{"formula": "TlInBi2O8", "sg": "No. 12", "xc": "HSE06", "remark": "doubtful: the cell and its end members may not have kept one structure", "E_mix (ref. InBiO4 and TlBiO4, both Cmcm) [meV per atom]": 85.08}